Calculated properties

- NiCoZr2 (space group No. 11): PBEsol density of states N(E) averaged over approximately EF ± 0.2 eV 0.838 states/eV per atom
- WTaGe2Si2 (space group No. 123): HSE06 density of states N(E) averaged over approximately EF ± 0.2 eV 0.189 states/eV per atom
- AlPt2MgBa (space group No. 119), (100) surface plane, 8.6 Å thick film: LDA (remark: doubtful) density of states N(E) averaged over approximately EF ± 0.2 eV 0.464 states/eV per atom
- Ti4SiBi2, (101) film, about 9 Å thick (on the ordered crystal's own axes), with Hf for the outermost Ti: GAM density of states N(E) averaged over approximately EF ± 0.2 eV 1.200 states/eV per atom
- Mn2ScYCSi2 (space group No. 8), (010) surface plane, 7.4 Å thick film: r2SCAN density of states N(E) averaged over approximately EF ± 0.2 eV 0.552 states/eV per atom, spin polarisation in the vicinity of the Fermi level -8.47 %, largest local magnetic moment (spin contribution) 2.907 μ_B
- Al3Cu3Pt4 (space group No. 156): WC density of states N(E) averaged over approximately EF ± 0.2 eV 0.376 states/eV per atom
- V3WCr (space group C2/m): PBEsol density of states N(E) averaged over approximately EF ± 0.2 eV 1.013 states/eV per atom, Hill shear modulus 65.33 GPa, Young's modulus (Voigt–Reuss–Hill average) 179.4 GPa, νH 0.373, isotropic aggregate VP 5.715 km/s, vt (polycrystal) 2.575 km/s
- Cu9Ag (space group No. 12), (100) surface plane, 16.2 Å thick film: HSE06 density of states N(E) averaged over approximately EF ± 0.2 eV 0.197 states/eV per atom
- In2Sn5 (space group Immm), (010) surface, 11.2 Å film: PBEsol (remark: doubtful) density of states N(E) averaged over approximately EF ± 0.2 eV 0.462 states/eV per atom
- Ag2BaGe2 (space group No. 139): optPBE-vdW density of states N(E) averaged over approximately EF ± 0.2 eV 0.369 states/eV per atom
- Ni8Pt2Fe, slab model of the (100) surface, ~12 Å thick, indexed on the ordered crystal's axes, outermost Pt replaced by Pd: HSE12s density of states N(E) averaged over approximately EF ± 0.2 eV 0.197 states/eV per atom, spin polarisation in the vicinity of the Fermi level 3.65 %, largest local magnetic moment (spin contribution) 3.379 μ_B
- AuSb (space group No. 166), (11-20) surface plane, 4.1 Å thick film: MVS density of states N(E) averaged over approximately EF ± 0.2 eV 0.261 states/eV per atom
- RhIr2 (space group No. 71), (001) surface plane, 12.1 Å thick film: optB86b-vdW density of states N(E) averaged over approximately EF ± 0.2 eV 1.415 states/eV per atom
- Al4RhIr2Ca (space group No. 166), (10-10) surface plane, 6.1 Å thick film: MGGAC density of states N(E) averaged over approximately EF ± 0.2 eV 0.346 states/eV per atom
- Pt2KCsO4 (space group No. 38), (010) surface plane, 7.6 Å thick film: r2SCAN density of states N(E) averaged over approximately EF ± 0.2 eV 0.526 states/eV per atom
- CrRh3 (space group P-6m2), (11-20) surface, 8.0 Å film: HSE06 density of states N(E) averaged over approximately EF ± 0.2 eV 0.679 states/eV per atom